Ga3As2Sb (P3m1), Ge substituting for Sb (site 2 of 2), 1 in 6 / DFT-r2SCAN / substitutional energy 0.35 eV
tetragonal ordered Hf0.25Zr0.5Ti0.25O2 (I-4), substitutional antimony impurity at the titanium site (SbTi), 1 in 4 / DFT-PBEsol / substitutional energy 6.38 eV
rhombohedral ordered In0.5Ga0.5P (R3m), substitutional lead impurity at the indium site (PbIn) (site 1 of 2), 1 in 8 / RPBE (remark: doubtful: it includes the strain energy of another functional's geometry) / substitutional energy 1.48 eV
tetragonal tungsten disilicide, substitutional molybdenum impurity at the tungsten site (MoW), under -1.2% of biaxial strain in the (001) plane, 1 in 9 / DFT-PBEsol / substitutional energy -0.49 eV
monoclinic Hf3CN2 (P2/m), substitutional sulfur impurity at the nitrogen site (SN) (site 2 of 3), 1 in 8 / DFT (LDA) (remark: doubtful: it includes the strain energy of another functional's geometry) / substitutional energy 3.16 eV
Ru2Co3Si5 (P4/mmm), Ga substituting for Co (14-fold site), 1 in 12 / PET-OMat-S (machine-learned potential) / substitutional energy 2.86 eV
orthorhombic ordered Si0.5Ge0.5 (Amm2), substitutional gallium impurity at the silicon site (GaSi) (next to 4 Ge), under -1.2% of biaxial strain in the (100) plane ({110} on the underlying cubic axes), 1 in 16 / rev-vdW-DF2 (remark: doubtful: it includes the strain energy of another functional's geometry) / substitutional energy 0.25 eV
tetragonal NaGa4 (I4/mmm), substitutional cadmium impurity at the sodium site (CdNa), 1 in 5 / PET-MAD-S 1.6 (machine-learned potential) / substitutional energy 1.50 eV
trigonal ordered MoS0.5Se0.5Te (P3m1), substitutional iron impurity at the molybdenum site (FeMo) (next to 3 S and 3 Te), 1 in 8 / MACE-MPA-0 (machine-learned potential) (remark: doubtful: it includes the strain energy of another functional's geometry) / substitutional energy 1.71 eV
tetragonal ReMoO6 (P4mm), substitutional tantalum impurity at the molybdenum site (TaMo), 1 in 4 / DFT-PBEsol (remark: doubtful) / substitutional energy -2.05 eV
trigonal ordered Hf0.5Ti0.5SiC2 (P3m1), substitutional indium impurity at the silicon site (InSi) (site 1 of 2), 1 in 8 / PET-MAD-S 1.6+D3(BJ) (machine-learned potential) / substitutional energy 2.67 eV
Mg2ZnO3 (P-3m1), Sn substituting for Mg, under +1.2% of biaxial strain in the (0001) plane ({111} on the underlying cubic axes), 1 in 8 / DFT (LDA) / substitutional energy 6.24 eV
Cs2SiF6 (Fm-3m), Ge substituting for Si, 1 in 4 / DFT-PBEsol / substitutional energy 3.63 eV
Hf2TiCN2 (P3m1), Si substituting for C, 1 in 4 / DFT-PBEsol / substitutional energy 3.55 eV
monoclinic ordered Ga0.2Al0.8P (Cm), substitutional arsenic impurity at the phosphorus site (AsP) (site 3 of 5), 1 in 15 / DFT-r2SCAN (remark: doubtful: it includes the strain energy of another functional's geometry) / substitutional energy 0.25 eV
monoclinic ZrSnSe4 (P2/m), substitutional niobium impurity at the tin site (NbSn), 1 in 4 / MACE-MPA-0 (machine-learned potential) (remark: doubtful: it includes the strain energy of another functional's geometry) / substitutional energy -1.22 eV
zircon-type lutetium arsenate, substitutional germanium impurity at the arsenic site (GeAs), 1 in 8 / DFT-r2SCAN / substitutional energy 1.54 eV
tetragonal ordered SrHf0.5Zr0.5O3 (I4/m), substitutional fluorine impurity at the oxygen site (FO) (2-fold site), 1 in 18 / SevenNet-l3i5+D3(BJ) (machine-learned potential) / substitutional energy 0.80 eV
3R-silver indium oxide, substitutional phosphorus impurity at the oxygen site (PO), 1 in 14 / SevenNet-l3i5 (machine-learned potential) / substitutional energy 3.29 eV
rhombohedral ordered Sn0.5Ge0.25Si0.25 (R3m), substitutional antimony impurity at the tin site (SbSn) (next to 1 Si and 3 Sn), 1 in 14 / PET-OMat-S (machine-learned potential) / substitutional energy 0.06 eV
rutile SnO2 (P42/mnm), Bi substituting for Sn, under +3% of biaxial strain in the (001) plane, 1 in 8 / PBE+D3 (remark: doubtful: it includes the strain energy of another functional's geometry) / substitutional energy 2.46 eV
orthorhombic lead tetrafluorostannate (C2221), substitutional indium impurity at the tin site (InSn), 1 in 4 / DFT (LDA) (remark: doubtful: it includes the strain energy of another functional's geometry) / substitutional energy 0.81 eV
orthorhombic Mo3B (Cmcm), substitutional nitrogen impurity at the boron site (NB), 1 in 6 / DFT-PBE / substitutional energy 1.22 eV
trigonal ordered Ge0.25Si0.75 (P3m1), substitutional magnesium impurity at the silicon site (MgSi) (next to 1 Ge and 3 Si), 1 in 27 / DFT (LDA) / substitutional energy 1.74 eV